1. pristine (110) facet of Nb, ordered monolayer of the carboxylic acid C5H10O2 (R-COOH → RCOO* + ½ H2, R = butyl): BEEF-vdW on rev-vdW-DF2 geometries (remark: not checked against measurements; a small difference, which magnifies errors; at one density or more, a carboxylate has bent over, and binds through its carbon too) reaction energy per added molecule (on going from 3.72 to 4.34 per nm², negative if favourable) -2.2 eV, reaction energy per added molecule (on going from 4.34 to 5.21 per nm², negative if favourable) -2.0 eV
2. bare tetragonal SrTiO3(001), SrO-ended, ordered monolayer of the thiol C18H38S (R-SH → RS* + H*, R = octadecyl, H* on a surface anion): r²SCAN+rVV10 on rev-vdW-DF2 geometries (remark: not checked against measurements; a small difference, which magnifies errors; at one density or more, protons moved, so the layer isn't quite the equation's product) reaction energy per added molecule (on going from 3.30 to 4.95 per nm², negative if favourable) -2.3 eV
3. uncovered (110) surface of TiO₂ with the rutile structure, ordered monolayer of the carboxylic acid C12H22O2 (R-COOH → RCOO* + H*, R = undec-10-enyl, H* on a surface anion): r²SCAN+rVV10 on rev-vdW-DF2 geometries (remark: not checked against measurements; sensitive to the slab's thickness; a small difference, which magnifies errors; at one density or more, not every molecule is bonded to the surface; at one density or more, protons moved, so the layer isn't quite the equation's product) reaction energy per added molecule (on going from 3.49 to 5.23 per nm², negative if favourable) -1.6 eV
4. bare β-Ga2O3(010), ordered monolayer of the alcohol C18H38O (R-OH → RO* + H*, R = octadecyl, H* on a surface anion): rev-vdW-DF2 (remark: not checked against measurements; the uncoated surface has a lower, rebuilt form; a small difference, which magnifies errors; at one density or more, includes a rearrangement of the surface) reaction energy per added molecule (on going from 1.46 to 2.91 per nm², negative if favourable) -2.8 eV
5. clean (1-102) facet of α-phase Al₂O₃, ordered monolayer of the thiol C12H26S (R-SH → RS* + H*, R = dodecyl, H* on a surface anion): BEEF-vdW on rev-vdW-DF2 geometries (remark: not checked against measurements; a small difference, which magnifies errors) reaction energy per added molecule (on going from 2.74 to 4.11 per nm², negative if favourable) -1.7 eV
6. uncovered (110) surface of GeO₂ with the rutile structure, ordered monolayer of the amine C8H19N (R-NH2 → RNH2*, R = octyl): r²SCAN+rVV10 on rev-vdW-DF2 geometries (remark: not checked against measurements; sensitive to the slab's thickness; a small difference, which magnifies errors; at one density or more, not every molecule is bonded to the surface) reaction energy per added molecule (on going from 3.74 to 4.20 per nm², negative if favourable) -0.2 eV
7. pristine (110) facet of Cu, ordered monolayer of the carboxylic acid C11H5F17O2 (R-COOH → RCOO* + ½ H2, R = 1H,1H,2H,2H-perfluorodecyl): optB88-vdW on rev-vdW-DF2 geometries (remark: not checked against measurements; a thicker slab binds a little more weakly; a small difference, which magnifies errors) reaction energy per added molecule (on going from 2.79 to 3.19 per nm², negative if favourable) -1.6 eV, reaction energy per added molecule (on going from 3.19 to 3.72 per nm², negative if favourable) -2.6 eV
8. pristine (110) facet of Ta, ordered monolayer of the phosphonic acid C7H9O3P (R-PO(OH)2 → RPO3H* + ½ H2, R = benzyl): r²SCAN+rVV10 on rev-vdW-DF2 geometries (remark: not checked against measurements; a small difference, which magnifies errors) reaction energy per added molecule (on going from 3.72 to 4.35 per nm², negative if favourable) -2.9 eV, reaction energy per added molecule (on going from 4.35 to 5.21 per nm², negative if favourable) -0.5 eV